Computed values

indium monoantimonide-I ((111) biaxial strain, ε = +1%) was studied in PBE+D4, where its strain energy Es equals 1.753 meV/atom and its average of the two in-plane principal stresses (tension taken as positive) equals 0.811 GPa.
Within PET-MAD-S 1.6+D3(BJ) (machine-learned potential), BiSb₃Se₂Te₄ in R3m ((0001) biaxial strain, ε = +2%) is found to have a strain energy Es of 5.021 meV/atom and an average of the two in-plane principal stresses (tension taken as positive) of 1.256 GPa.
B20 CoSi in P213 (+1.5% biaxial strain in the (111) plane) was studied in PBEsol, where its strain energy Es equals 6.552 meV/atom and its average of the two in-plane principal stresses (tension taken as positive) equals 6.554 GPa.
Within PET-OMat-S (machine-learned potential), PbSiGe₂ in R3m (uniaxial [1-100] strain of -1%) is found to have a strain energy Es of 0.494 meV/atom and a σ_uniaxial (tensile > 0) of -0.580 GPa.
BaAg₂SnSe₄ in I222 (uniaxial [001] strain of +1.5%) was studied in PBEsol, where its strain energy Es equals 0.542 meV/atom and its σ_uniaxial (tensile > 0) equals 0.430 GPa.
Within PET-OMat-S (machine-learned potential), NbSi5C6 in P3m1 (+1.6% biaxial strain in the (0001) plane) is found to have a strain energy Es of 7.728 meV/atom and an average of the two in-plane principal stresses (tension taken as positive) of 6.934 GPa.
Within PBE, ordered NaTa₀.₅Nb₀.₅O₃ in Amm2 (+2.4% strain along [010], no Poisson relaxation) is found to have a strain energy Es of 5.114 meV/atom and a σ_uniaxial (tensile > 0) of 5.369 GPa.
4H-Ge in P63/mmc (+1.5% biaxial strain in the (0001) plane) was studied in PBE, where its strain energy Es equals 4.410 meV/atom and its average of the two in-plane principal stresses (tension taken as positive) equals 2.004 GPa.
Within PBE, InGaP2 in P3m1 (+4.5% biaxial strain in the (0001) plane, other dimensions held) is found to have a strain energy Es of 41.95 meV/atom and an average of the two in-plane principal stresses (tension taken as positive) of 5.783 GPa.
Within PBE, Th2S3-type dititanium trioxide (biaxially strained by +3% in the (001) plane, cell otherwise fixed) is found to have a strain energy Es of 26.52 meV/atom and an average of the two in-plane principal stresses (tension taken as positive) of 14.74 GPa.
CeZn₅ in P6/mmm ((11-20) biaxial strain, ε = +2.4%) was studied in PET-OMat-S (machine-learned potential), where its strain energy Es equals 7.830 meV/atom and its average of the two in-plane principal stresses (tension taken as positive) equals 2.811 GPa.
Within PET-OMat-S (machine-learned potential), ordered Ta₀.₂Nb₀.₈C in R-3m (+1.5% [11-20]/[0001] shear strain) (remark: doubtful) is found to have a strain energy Es of 1.550 meV/atom and a tangential stress of 2.894 GPa.
ordered Ge₀.₇Si₀.₃ in R3m (uniaxial [0001] strain of +3%) was studied in PET-OMat-S (machine-learned potential), where its strain energy Es equals 8.421 meV/atom and its σ_uniaxial (tensile > 0) equals 3.898 GPa.
Within PBE+D3(BJ), ordered Hf₀.₅Zr₀.₅SSe in Pm (uniaxial [010] strain of +1.6%) is found to have a strain energy Es of 2.120 meV/atom and a σ_uniaxial (tensile > 0) of 1.882 GPa.
CsKPtF₆ in F-43m (+3% strain along [111], no Poisson relaxation) was studied in PET-MAD-S 1.6 (machine-learned potential), where its strain energy Es equals 1.287 meV/atom and its σ_uniaxial (tensile > 0) equals 0.647 GPa.
Within PBE, PbBi in P4/mmm ((110) biaxial strain, ε = -3%) (remark: doubtful) is found to have a strain energy Es of 4.626 meV/atom.
Within PBEsol, ordered Cs₀.₅K₀.₅Br in P-3m1 ((0001) biaxial strain, ε = +0.75%) is found to have a strain energy Es of 0.255 meV/atom and an average of the two in-plane principal stresses (tension taken as positive) of 0.162 GPa.
Within r2SCAN, Ba₂SnTiO₆ in P4mm (+1.5% [001]/[100] shear strain) is found to have a strain energy Es of 1.011 meV/atom and a tangential stress of 1.611 GPa.
Within MACE-MPA-0 (machine-learned potential), MgInAlO₄ in Imma ((001) biaxial strain, ε = -1.5%) is found to have a strain energy Es of 3.521 meV/atom and an average of the two in-plane principal stresses (tension taken as positive) of -3.313 GPa.
Within PBEsol, indium metal in I-43d (biaxially strained by -3% in the (001) plane, cell otherwise fixed) is found to have a strain energy Es of 15.76 meV/atom and an average of the two in-plane principal stresses (tension taken as positive) of -3.349 GPa.
ordered Cd₀.₂Zn₀.₈S in R3m (uniaxial [0001] strain of +2.25%) was studied in PET-MAD-S 1.6 (machine-learned potential), where its strain energy Es equals 3.746 meV/atom and its σ_uniaxial (tensile > 0) equals 2.557 GPa.
Within PBEsol, BaB2S4 in Cc (+1.2% biaxial strain in the (100) plane) is found to have a strain energy Es of 1.324 meV/atom and an average of the two in-plane principal stresses (tension taken as positive) of 0.950 GPa.
LuYOsMg in F-43m (+0.8% uniaxial strain along [110]) was studied in PET-OMat-S (machine-learned potential), where its strain energy Es equals 0.341 meV/atom and its σ_uniaxial (tensile > 0) equals 0.641 GPa.
Within MACE-MPA-0 (machine-learned potential), PrPt₄In in F-43m (biaxially strained by +1.5% in the (001) plane, cell otherwise fixed) is found to have a strain energy Es of 8.131 meV/atom and an average of the two in-plane principal stresses (tension taken as positive) of 4.319 GPa.
GeSi₂ in P3m1 ((11-20) biaxial strain, ε = -0.8%) was studied in PBEsol, where its strain energy Es equals 1.616 meV/atom and its average of the two in-plane principal stresses (tension taken as positive) equals -1.565 GPa.
PtNiGeSi in Pm ((010) biaxial strain, ε = -1%) was studied in MACE-MPA-0 (machine-learned potential), where its strain energy Es equals 1.377 meV/atom and its average of the two in-plane principal stresses (tension taken as positive) equals -1.527 GPa.
MgNd in P4/mmm (+1% biaxial strain in the (001) plane) was studied in PBEsol (remark: doubtful: the cell may not be fully relaxed), where its strain energy Es equals 0.960 meV/atom and its average of the two in-plane principal stresses (tension taken as positive) equals 0.605 GPa.
Within PET-OMAD-S (machine-learned potential), HfZrTi2N4 in Cmmm (+3% biaxial strain in the (001) plane) is found to have a strain energy Es of 27.59 meV/atom and an average of the two in-plane principal stresses (tension taken as positive) of 13.28 GPa.
YRu2RhSi2 in Cmmm (+2.25% shear strain between [100] and [001]) was studied in PET-OMat-S (machine-learned potential), where its strain energy Es equals 2.775 meV/atom and its tangential stress equals 2.434 GPa.
β-disodium disulfide (biaxially strained by +1% in the (0001) plane, cell otherwise fixed) was studied in PBE, where its strain energy Es equals 1.016 meV/atom and its average of the two in-plane principal stresses (tension taken as positive) equals 0.697 GPa.
An isolated sheet of CdSn₃O₄ (uniaxial strain εyy = +2%, y in-plane and ⊥ shortest lattice vector) was studied in LDA, where its strain energy Es equals 3.128 meV/atom and its uniaxial membrane stress (negative in compression) equals 1.269 N/m.
Within PET-MAD-S 1.6 (machine-learned potential), Sc2AlBiO6 in R3 (+1% biaxial strain in the (0001) plane) is found to have a strain energy Es of 2.613 meV/atom and an average of the two in-plane principal stresses (tension taken as positive) of 3.669 GPa.